Formula & Case & Functional & Remark & Result \\
\hline
the aqueous cleavage of the Si-N bond of SiF3-NHSiH3 (a cluster model of silicon nitride) by F⁻ & 2 further explicit waters, etchant at 1 mol/L, associative path & PBE0-D3(BJ)/SMD//B3LYP-D4 & this method missed its lab check & ΔG‡ of TS4 (Si–N bond scission) measured from the separated reactants at 25 °C -40.0 kJ/mol; G(product complex) − G(separated reactants) at 25 °C -60.5 kJ/mol \\
aqueous cleavage of the Si-O bond of Si(OSi(OH)3)F2-OSi(OH)3 (a cluster model of SiO2) by HF2⁻ & with 3 extra explicit water molecules and 1 M etchant, via an associative route & LC-ωPBE-D3(BJ)/SMD//B3LYP-D4 & this method missed its lab check & ΔG‡ of TS4 (Si–O bond scission) measured from the separated reactants at 25 °C 7.8 kJ/mol; G(product complex) − G(separated reactants) at 25 °C -17.9 kJ/mol \\
aqueous acid attack by H3O⁺ on cluster-modeled SiO2 (Si(OH)F2-OSiH3) with hydrolytic Si-O bond rupture & with 6 extra explicit water molecules and 1 M etchant, via an associative route & LC-ωPBE-D3(BJ)/SMD//B3LYP-D4 & this method missed its lab check; in ωB97M-V/SMD it lies below a neighboring minimum, so is no barrier from that side; probably too high, as the hydronium must stay beside the bond & ΔG‡ of TS4 (Si–O bond scission) measured from the separated reactants at 25 °C 61.6 kJ/mol \\
water attack on cluster-modeled SiO2 (Si(OSiH3)(OH)2-OSiH3) with Si-O bond rupture in aqueous solution & +4 explicit H2O, pure H2O, associative & ωB97M-V/C-PCM//B3LYP-D4 & this method missed its lab check & ΔG‡ of TS4 (Si–O bond scission) measured from the separated reactants at 25 °C 72.2 kJ/mol; G(product complex) − G(separated reactants) at 25 °C 36.5 kJ/mol \\
aqueous oxidation of the Si-Si bond of SiF3-SiF3 (a cluster model of silicon) by peracetic acid & with 3 extra water molecules treated explicitly, 1 mol L⁻¹ etchant, oxidation via a multistep mechanism & PBE0-D3(BJ)/SMD//B3LYP-D4 & this method missed its lab check; no saddle was found, so a constrained structure stands in for it & Gibbs free energy of TS4 (Si–O cleavage and H transfer) relative to the separated reactants at 25 °C 4.7 kJ/mol \\
silicon nitride wet-etch step in which water, aided by NH3, cleaves the Si-N bond of the model cluster Si(NHSiH3)2(NH2)-NHSiH3 in aqueous solution & with 3 extra explicit water molecules and 1 M etchant, via an associative route & LC-ωPBE-D3(BJ)/SMD//B3LYP-D4 & this method missed its lab check; in ωB97M-V/SMD it lies below a neighboring minimum, so is no barrier from that side & Gibbs free energy of the fourth transition state (H transfer) relative to the separated reactants at 25 °C 53.4 kJ/mol \\
the aqueous cleavage of the Si-O bond of Si(OH)2F-OSi(OH)3 (a cluster model of SiO2) by HF & 1 further explicit water, etchant at 1 mol/L, associative path & LC-ωPBE-D3(BJ)/SMD//B3LYP-D4 & this method missed its lab check & ΔG‡ of TS4 (Si–O bond scission) measured from the separated reactants at 25 °C 39.6 kJ/mol; G(product complex) − G(separated reactants) at 25 °C 17.4 kJ/mol \\
water attack on cluster-modeled SiO2 (SiF3-OSi(OH)3) with Si-O bond rupture in aqueous solution & +6 explicit H2O, pure H2O, associative & PBE0-D3(BJ)/SMD//B3LYP-D4 & this method missed its lab check; the vibrations don't confirm a saddle & ΔG‡ of TS4 (Si–O bond scission) measured from the separated reactants at 25 °C 15.7 kJ/mol \\
water attack on cluster-modeled SiCN (SiF3-NHSi(CH3)3) with Si-N bond rupture in aqueous solution & +3 explicit H2O, pure H2O, associative & r2SCAN-D4/SMD//B3LYP-D4 & this method missed its lab check; no saddle was found, so a constrained structure stands in for it & ΔG‡ of TS4 (Si–N bond scission) measured from the separated reactants at 25 °C -1.7 kJ/mol \\
aqueous SiH2(GeH3)-GeH3 + HF2⁻ reaction (Si–Ge cleavage, SiGe cluster model) & with 4 extra explicit water molecules and 1 M etchant, via an associative route & PBE0-D3(BJ)/SMD//B3LYP-D4 & this method missed its lab check; in ωB97M-V/SMD it lies below a neighboring minimum, so is no barrier from that side & Gibbs free energy of the fourth transition state (H transfer) relative to the separated reactants at 25 °C 68.6 kJ/mol \\
Zr-O bond scission by aqueous HF2⁻ in ZrF3-OSi(OH)3 (a model cluster for Zr silicate) & 3 additional explicit water molecules, 1 M etchant, pathway in which the metal first binds the incoming group & r2SCAN-D4/SMD//B3LYP-D4 & this method missed its lab check; includes the metal's uptake of water; the metal may hold too few waters; forms with a further bridge, which can be much lower, were left out & ΔG‡ of TS4 (Zr–O bond scission) measured from the separated reactants at 25 °C -97.8 kJ/mol; G(product complex) − G(separated reactants) at 25 °C -131.3 kJ/mol \\
Si(NH2)2(OH)-NHSiH3 + H3PO4 reaction in water (Si–N bond breaking, silicon nitride cluster model) & no additional explicit waters, 1 M etchant, associative pathway & LC-ωPBE-D3(BJ)/SMD//B3LYP-D4 & this method missed its lab check & ΔG‡ of TS4 (Si–N bond scission) measured from the separated reactants at 25 °C -37.1 kJ/mol; G(product complex) − G(separated reactants) at 25 °C -77.0 kJ/mol \\
silicon nitride wet-etch step in which water, aided by H3PO4, cleaves the Si-N bond of the model cluster Si(OH)3-NHSi(NH2)3 in aqueous solution & with 3 extra explicit water molecules and 1 M etchant, via an associative route & LC-ωPBE-D3(BJ)/SMD//B3LYP-D4 & this method missed its lab check & Gibbs free energy of TS4 (Si–N cleavage and H transfer) relative to the separated reactants at 25 °C 23.7 kJ/mol; G(product complex) − G(separated reactants) at 25 °C -47.0 kJ/mol \\
the aqueous cleavage of the Si-N bond of SiF3-N(SiH3)2 (a cluster model of silicon nitride) by water & 4 further explicit waters, in pure water, associative path & LC-ωPBE-D3(BJ)/SMD//B3LYP-D4 & this method missed its lab check & ΔG‡ of TS4 (Si–N bond scission) measured from the separated reactants at 25 °C 18.1 kJ/mol; G(product complex) − G(separated reactants) at 25 °C -18.9 kJ/mol \\
aqueous cleavage of the Si-Si bond of Si(OSiH3)2(SiH3)-SiH3 (a cluster model of silicon under its native oxide) by F⁻ & with 3 extra explicit water molecules and 1 M etchant, via an associative route & PBE0-D3(BJ)/SMD//B3LYP-D4 & this method missed its lab check; in ωB97M-V/SMD it lies below a neighboring minimum, so is no barrier from that side & Gibbs free energy of the fourth transition state (H transfer) relative to the separated reactants at 25 °C 62.4 kJ/mol \\
the aqueous cleavage of the Si-N bond of SiF3-NHCH3 (a cluster model of SiCN) by OH⁻ & 3 further explicit waters, etchant at 1 mol/L, associative path & DLPNO-CCSD(T)/CBS//B3LYP-D4 plus ωB97M-V/SMD solvation & this method missed its lab check & ΔG‡ of TS4 (Si–N bond scission) measured from the separated reactants at 25 °C -58.3 kJ/mol; G(product complex) − G(separated reactants) at 25 °C -106.8 kJ/mol \\